Calculated properties

Q: What does HSE06 on r²SCAN geometries give for an In atom (bonded to 5 O; to 6 O without the defect; 2.57 Å from the defect) at an O vacancy (charge 0; the missing O was bonded to 3 In and 1 Zn; nearest metals Zn at 1.5 Å, In at 2.1 Å, In at 2.1 Å, In at 2.6 Å and In at 3.5 Å) in amorphous In-Ga-Zn oxide (In:Ga:Zn = 2:1:1) (remark: such values missed their lab check, which had only other elements; a learned potential made the glass; it may ionize in a larger cell; the sign means little, as η is near 1)?
A: The ¹¹⁵In quadrupolar coupling constant C_Q is 231 MHz.

Q: What does r²SCAN+rVV10 give for a shorted capacitor of polar (Pca21) Hf0.5Zr0.5O2 (001) on Ti-ended TiN(111) and under RuAl(110) (8 cation planes thick, ordered alloy, rock-salt TiN and CsCl-type RuAl strained to fit the film, abrupt single-domain model, polarization counted from cubic fluorite, polarized toward the top interface, at the interface that the polarization points toward) (remark: not checked against measurements; the film reconstructed here)?
A: The area-normalised count of contacts from film zirconium to electrode ruthenium is 7.6 per nm², the smallest interatomic separation between film-side Zr and electrode-side Ru is 2.48 Å, the average contact length d_avg from zirconium in the film to ruthenium in the electrode is 3.05 Å, the area-normalised count of contacts from film hafnium to electrode ruthenium is 6.3 per nm², the smallest interatomic separation between film-side Hf and electrode-side Ru is 2.59 Å and the average contact length d_avg from hafnium in the film to ruthenium in the electrode is 2.97 Å.

Task: estimate the RPBE//r²SCAN+rVV10 result for the reaction Ge-O-H* + InMe3 → Ge-O-InMe2* + CH4 (next cycle's ligand exchange; following O-H* + GeCl4 → O-GeCl3* + HCl and then O-GeCl3* + H2O → O-GeCl2(OH)* + HCl and then O-GeCl2(OH)* + H2O → O-GeCl(OH)2* + HCl and then O-GeCl(OH)2* + H2O → O-Ge(OH)3* + HCl; the grafted Ge is bonded to one O of the surface) on α-cristobalite SiO2(101) with a single-silanol density of 4.9 nm⁻² (1.63 nm² surface cell) (remark: not checked against measurements).
Answer: adsorption energy E_ads of the reactant (negative = exothermic) 0.04 eV, energy of the separated products relative to the separated reactants -0.81 eV, final-state energy with the by-product desorbed, referenced to the isolated reactants (best site found) -1.16 eV, energy change on going from infinitely separated reactants to surface-bound products, before any desorb -0.76 eV and energy of desorption of the volatile reaction product -0.05 eV

Task: estimate the PBEsol on HSE06 geometries result for C on Si's site next to vanadium (V, which isn't a vacancy) on Si's site in 4H-SiC [P63mc] (4H polytype, charge -1, spin 1, on the quasi-cubic site of Si and the quasi-cubic site of Si, about C1 symmetry, nucleus: Si with 4 C at 1.85 to 1.91 Å, 3.06 Å from the atom with the most spin) (remark: the isotropic part lacks core polarization).
Answer: ²⁹Si a_iso -25.1 MHz and silicon-29 dipolar hyperfine coupling constant (A∥ − A_iso)/2 -0.63 MHz

Task: estimate the r²SCAN with semicore states result for an O atom (bonded to 2 In and 2 Zn at 1.93 to 2.26 Å) in amorphous In-Ga-Zn oxide (In:Ga:Zn = 5:1:3) (defect-free, quenched sample 5) (remark: such values missed their lab check; a learned potential made the glass).
Answer: ¹⁷O quadrupolar coupling constant C_Q 2.60 MHz

Task: estimate the CCSD(T)//ωB97X-D3(BJ) result for dissociative electron attachment to gas-phase ZrCl3(OAc) producing ZrCl3⁻ and OAc (remark: not checked against measurements; a ground state's spin is unsure).
Answer: thermochemical onset at 0 K 3.99 eV

Task: estimate the HSE06 result for Fe on Si's site near the interface of pseudomorphic Si0.75Ge0.25 on Si(001) (depth 2.1 Å in Si0.75Ge0.25 from interface 1, 4 Si nearest neighbours) (remark: one site in one model).
Answer: total spin moment in charge state -1 5 μ_B, shortest bond length of the Fe atom, to Si, charge state -1 2.388 Å, atomic charge of Fe in the intrinsic atomic orbital basis, charge state -1 1.03 e and largest local magnetic moment by Hirshfeld analysis, on Fe, charge state -1 3.71 μ_B

Q: What does r²SCAN ΔSCF on r²SCAN+rVV10 geometries give for a Si atom (bonded to 3 Cl and Si) of intact adsorbed Si2Cl6 on GaN(10-10) (clean surface) (adsorption density 1.01 nm⁻²) (remark: not checked against measurements; partly dissociated, with a bond stretched by over 18%; at best metastable, as a reacted form is lower)?
A: The Si 2p3/2 binding energy shift relative to Si bonded to 3 Cl and Si in gas-phase Si2Cl6 is -1.46 eV, the initial-state contribution to the Si 2p3/2 core-level shift relative to Si bonded to 3 Cl and Si in gas-phase Si2Cl6 is -0.05 eV and the final-state contribution to the Si 2p3/2 core-level shift relative to Si bonded to 3 Cl and Si in gas-phase Si2Cl6 is -1.41 eV.

Task: estimate the result of a mean-field microkinetic model on rev-vdW-DF2 (worse than guessing on published processes) for thermal ALD of Co on Co(0001) from Co(iPr-amd)2, then Zn(C2H5)2 (doses: 10 Pa for 2 s then 100 Pa for 10 s, with 5 s purges, iPr-amd: N,N'-diisopropylacetamidinate) (remark: this model missed its lab check; the precursor already loosens a ligand as it lands; the model has no sink for the precursor's carbon, so any that stays limits growth; saturation is unsure, as dense layers rebuild the surface; the cycles deposit an excess of the co-reactant's metal, with solid C favoured; the outcome rests on a by-product's vapour pressure, which is very unsure).
Answer: net areal density of Co atoms added per cycle at 100 °C 0.00 atoms/nm²

Q: What does binary-encounter-Bethe (BEB) theory on G0W0 levels//ωB97X-D3(BJ) give for gaseous HCNH (name: iminomethyl radical) (remark: not checked against measurements)?
A: The σ_ion (total, electron impact, 10 eV) is 0.0823 Å², the σ_ion (total, electron impact, 12 eV) is 0.235 Å², the σ_ion (total, electron impact, 15 eV) is 0.627 Å², the σ_ion (total, electron impact, 20 eV) is 1.52 Å², the σ_ion (total, electron impact, 30 eV) is 2.94 Å² and the σ_ion (total, electron impact, 50 eV) is 4.19 Å².

Task: estimate the HSE06 result for V_Ga near the interface of pseudomorphic Al0.25Ga0.75N on GaN(0001) (d = 4.2 Å from interface 2 into GaN, (000-1) N-face of GaN abutting Al0.25Ga0.75N, NN: 4 N) (remark: one site in one model; this method missed its lab check).
Answer: isotropic 14N hyperfine splitting constant of the atom bearing the most spin density, in the 0 charge state 12.4 MHz

Q: What does rev-vdW-DF2 give for an adsorbed Mg monomer on Si(100)-(2×1) with one Cl at each end of every surface dimer (remark: the same calculation in r2SCAN+rVV10 missed its lab check on barriers; the adatom is metastable, as it's lower once it enters or rearranges the surface; it may sink or react before it hops)?
A: The hopping barrier along the easiest diffusion direction is 0.833 eV.